Computed values

amorphous Ga2O3, O atom (bonded to 3 Ga; 2.88 Å from the defect) (the lower in coupling of 2 such) at an O vacancy holding one H (charge -1; as H on metal; the missing O was bonded to 3 Ga; nearest metals Ga at 1.6 Å, Ga at 1.9 Å, Ga at 2.1 Å, Ga at 3.2 Å and Ga at 3.4 Å) / LAK on r²SCAN geometries (remark: such values missed their lab check; a learned potential made the glass; metals trap two of the electrons) / quadrupole coupling C_Q of ¹⁷O: 5.19 MHz
amorphous In-Ga oxide (In:Ga = 3:1), O atom (bonded to 4 In at 2.17 to 2.31 Å), defect-free, quenched sample 6 / LAK on r²SCAN geometries (remark: such values missed their lab check; a learned potential made the glass) / quadrupole coupling C_Q of ¹⁷O: -1.55 MHz
amorphous Ga-Zn oxide (Ga:Zn = 1:1), O atom (bonded to 3 Zn at 1.90 to 1.92 Å), defect-free, quenched sample 3 / r²SCAN with semicore states (remark: such values missed their lab check; a learned potential made the glass) / quadrupole coupling C_Q of ¹⁷O: 5.30 MHz
amorphous Ga-Zn mixed oxide with a molar Ga-to-Zn ratio of 5:1, O atom (bonded to 3 Ga; 3.27 Å from the defect) at an O vacancy with one H 2.1 Å away (charge -1; as H on metal; the missing O was bonded to 3 Ga; the metals nearest to the vacant site are Ga at 1.5 Å, Ga at 1.6 Å, Ga at 2.1 Å, Ga at 3.2 Å and Zn at 3.3 Å) / DFT (r2SCAN) (remark: such values missed their lab check; a learned potential made the glass; metals trap two of the electrons) / quadrupole coupling C_Q of ¹⁷O: 4.54 MHz / field-gradient asymmetry η: 0.26
amorphous In-Zn oxide (In:Zn = 2:1), O atom (bonded to 4 In; 3.56 Å from the defect) at an O vacancy (charge +2; the missing O was bonded to 3 In; nearest metals In at 2.0 Å, In at 2.0 Å, In at 2.2 Å, In at 3.4 Å and In at 3.4 Å) / DFT (r2SCAN) (remark: such values missed their lab check; a learned potential made the glass; the sign means little, as η is near 1) / quadrupole coupling C_Q of ¹⁷O: 1.52 MHz / field-gradient asymmetry η: 0.91
amorphous oxide with a metal composition of In:Ga:Zn = 2:1:3, O atom (bonded to 1 Ga and 3 Zn; 3.19 Å from the defect) at an O vacancy holding one H (charge +1; as H on metal; the missing O was bonded to 2 In and 1 Ga; nearest metals In at 2.1 Å, In at 2.3 Å, Ga at 2.7 Å, Zn at 3.0 Å and Ga at 3.2 Å) / LAK on r²SCAN geometries (remark: such values missed their lab check; a learned potential made the glass; includes a lasting rearrangement of the glass) / quadrupole coupling C_Q of ¹⁷O: -3.05 MHz
amorphous In-Ga oxide (In:Ga = 1:5), O atom (bonded to 3 Ga at 1.84 to 1.89 Å) (the 3rd highest in coupling of 3 such), defect-free, quenched sample 6 / r²SCAN with semicore states (remark: such values missed their lab check; a learned potential made the glass) / quadrupole coupling C_Q of ¹⁷O: 5.31 MHz
amorphous In-Ga oxide (In:Ga = 1:2), O atom (bonded to 2 In and 1 Ga at 1.85 to 2.16 Å), defect-free, quenched sample 6 / r²SCAN with semicore states (remark: such values missed their lab check; a learned potential made the glass) / quadrupole coupling C_Q of ¹⁷O: 5.15 MHz